Computed values

| formula | symmetry | theory | result |
|---|---|---|---|
| HfTi2O6 | C2/m | DFT (r2SCAN) | mass density 5.96 g/cm³; E_hull (compound itself excluded from the hull) 64 meV/atom; cohesion energy 7.07 eV/atom |
| BaPt(AsO4)2 | C2/m | DFT (r2SCAN) | mass density 5.82 g/cm³; E_hull (compound itself excluded from the hull) 21 meV/atom; cohesion energy 4.59 eV/atom |
| In12(NF6)(PF6)11 | P-3m1 | DFT (r2SCAN) | mass density 3.60 g/cm³; E_hull (compound itself excluded from the hull) 228 meV/atom; cohesion energy 3.84 eV/atom |
| Cs2AgBiF6 | Fm-3m | optB86b-vdW | mass density 5.62 g/cm³; E_hull (compound itself excluded from the hull) 20 meV/atom |